Computed values

When a Ga atom (bonded to 4 O; 3.18 Å from the defect) at an O vacancy holding one H (charge +1; as H on metal; the missing O was bonded to 1 Ga and 3 Zn; nearest metals Ga at 1.8 Å, Zn at 2.1 Å, Zn at 2.6 Å, Zn at 2.8 Å and Ga at 3.2 Å) in amorphous Ga-Zn oxide (Ga:Zn = 1:5) is calculated with DFT-r2SCAN (remark: such values missed their lab check; a learned potential made the glass), the ⁷¹Ga quadrupole coupling constant (C_Q) is 19.0 MHz and the quadrupole asymmetry parameter η is 0.71.
We ran DFT-r2SCAN on a Ga atom (bonded to 4 O at 1.81 to 1.87 Å) (the 2nd highest in coupling of 3 such) in amorphous ternary oxide containing gallium and zinc in a mole ratio of 1 to 1 (quenched, defect-free, sample ID 8) (remark: such values missed their lab check; a learned potential made the glass) and found that its ⁷¹Ga quadrupole coupling constant (C_Q) is 10.2 MHz and its quadrupole asymmetry parameter η is 0.12.
When a Ga atom (bonded to 4 O; 3.12 Å from the defect) at an O vacancy (charge +2; the missing O was bonded to 1 Ga and 3 Zn; nearest metals Zn at 2.1 Å, Ga at 2.3 Å, Zn at 2.5 Å, Zn at 2.7 Å and Zn at 2.9 Å) in amorphous ternary oxide containing gallium and zinc in a mole ratio of 1 to 2 is calculated with LAK on r²SCAN geometries (remark: such values missed their lab check; a learned potential made the glass; includes a lasting rearrangement of the glass), the ⁷¹Ga quadrupole coupling constant (C_Q) is 15.1 MHz.
When a Ga atom (bonded to 5 O; 3.77 Å from the defect) at an O vacancy holding two H (charge +2; as one H on metal and a hydroxyl; the missing O was bonded to 1 In and 2 Ga; nearest metals Ga at 1.8 Å, Ga at 1.9 Å, In at 2.3 Å, Ga at 3.1 Å and Ga at 3.3 Å) in amorphous ternary oxide containing indium and gallium in a mole ratio of 1 to 5 is calculated with LAK on r²SCAN geometries (remark: such values missed their lab check; a learned potential made the glass), the ⁷¹Ga quadrupole coupling constant (C_Q) is -12.2 MHz.
We ran HSE06 on r²SCAN geometries on a Ga atom (bonded to 4 O at 1.82 to 1.88 Å) (the 2nd highest in coupling of 3 such) in amorphous InGaZnO_x (In/Ga/Zn molar ratio 1/4/1) (quenched, defect-free, sample ID 6) (remark: such values missed their lab check; a learned potential made the glass; the sign means little, as η is near 1) and found that its ⁷¹Ga quadrupole coupling constant (C_Q) is 12.1 MHz.
When a Ga atom (bonded to 4 O at 1.82 to 1.91 Å) (the highest in coupling of 3 such) in amorphous ternary oxide containing indium and gallium in a mole ratio of 1 to 1 (quenched, defect-free, sample ID 6) is calculated with HSE06 on r²SCAN geometries (remark: such values missed their lab check; a learned potential made the glass), the ⁷¹Ga quadrupole coupling constant (C_Q) is 17.2 MHz.
We ran DFT-r2SCAN on a Ga atom (bonded to 4 O; 2.90 Å from the defect) at interstitial H (charge +1; as a hydroxyl; nearest metals Ga at 2.4 Å, Ga at 2.5 Å, Ga at 2.9 Å, Ga at 3.0 Å and Ga at 3.0 Å) in amorphous ternary oxide containing gallium and zinc in a mole ratio of 5 to 1 (remark: such values missed their lab check; a learned potential made the glass) and found that its ⁷¹Ga quadrupole coupling constant (C_Q) is -15.0 MHz and its quadrupole asymmetry parameter η is 0.18.
When a Ga atom (bonded to 4 O at 1.83 to 1.88 Å) in amorphous ternary oxide containing gallium and zinc in a mole ratio of 2 to 1 (quenched, defect-free, sample ID 6) is calculated with HSE06 on r²SCAN geometries (remark: such values missed their lab check; a learned potential made the glass), the ⁷¹Ga quadrupole coupling constant (C_Q) is -22.0 MHz.